| compound | case | theory | remark | log10 of the uptake rate ratio of Si3N4 to SiO2 at 250 °C | log10 of the uptake rate ratio of Si3N4 to SiO2 at 350 °C |
|---|---|---|---|---|---|
| amorphous Si3N4 (4.3 NH2 and 4.3 NH per nm²) relative to amorphous SiO2 (4.1 OH per nm²) | initial uptake of bis(2,4-dimethylpentadienyl)ruthenium with no inhibitor, precursor at 10 Pa | transition-state theory on optB88-vdW//r2SCAN+rVV10 (no better than guessing on published processes) | r2SCAN+rVV10 missed its lab check on sticking probabilities; first steps on ideal surfaces, not a film's selectivity; one patch of a glass that a learned potential made; the slab has a lower form; this approach missed its lab check on selectivity; uptake on SiO2 is rough | -3.5 | -2.5 |